Computed values

DFT (r2SCAN) gives ZrMn5Al7 (Cm) an E_f of -0.30 eV/atom. r²SCAN+U gives FeEuCsO₃ (#63) a current spin polarization of 100 %. DFT (r2SCAN) predicts that La3NiPd2Sn3 (P-62m) has a real part ε1 of the complex permittivity for 633 nm light of 2.8 and an imaginary dielectric function ε2(633 nm) of 20. r²SCAN+SOC predicts that Li2BiSbSe4 (P2/m) has a spin-splitting energy ΔE (VB) of 0.00 meV, a valence-band spin-splitting strength αv of 0.00 eV Å, a spin-splitting energy ΔE (CB) of 0.00 meV and a linear spin-splitting coefficient of the conduction band of 0.00 eV Å.